Calculated properties

At the r2SCAN level, CaYB2S6 (R-3, No. 148) (at 1 GPa) shows a dilatation ΔV/V of -1.996 %. At the HSE06 level, LaSH (P-6m2) (at 6 GPa) shows a dilatation ΔV/V of -6.142 %. At the r2SCAN level, zinc sulfide (P63mc, No. 186) (at 10 GPa) shows a dilatation ΔV/V of -9.652 %. At the HSE06+D3 level, Ga7AlTeSe7 (P3m1) (at 2 GPa) shows a dilatation ΔV/V of -6.791 %. At the HSE06 level, YAB (YAl3B4O12) (at 8 GPa) shows a dilatation ΔV/V of -3.724 %. At the r2SCAN level, ScPb2TaO6 (P4/mmm) (at 8 GPa) shows a dilatation ΔV/V of -4.091 %. According to r2SCAN, Ta2IrAl3 (P63/mmc, No. 194) (at 16 GPa) has a dilatation ΔV/V of -6.616 %. According to HSE06, YTaN2O (P4mm, No. 99) (at 10 GPa) has a dilatation ΔV/V of -10.11 %. According to r2SCAN+rVV10, Pd2Se3 (R-3m, No. 166) (at 1 GPa) has a dilatation ΔV/V of -1.184 %. According to r2SCAN, Y4Ir3Au (P4/mmm, No. 123) (at 3 GPa) has a dilatation ΔV/V of -2.290 %. At the r2SCAN level, TaNbC2 (P-3m1, No. 164) (at 8 GPa) shows a dilatation ΔV/V of -2.906 %. At the r2SCAN level, ZrMoCN (R3m, No. 160) (at 3 GPa) shows a dilatation ΔV/V of -1.037 %. According to r2SCAN, tetragonal perovskite strontium zirconate (at 12 GPa) has a dilatation ΔV/V of -6.491 %. At the rVV10 level, C14H24N2NiO15P4 (C2/c) (at 2 GPa) shows a dilatation ΔV/V of -7.008 %. At the r2SCAN+D3(BJ) level, Ga2Al2Se3S (P3m1, No. 156) (at 2 GPa) shows a dilatation ΔV/V of -5.378 %. At the r2SCAN+rVV10 level, SiBi4Te7 (P-3m1, No. 164) (at 8 GPa) shows a dilatation ΔV/V of -14.04 %.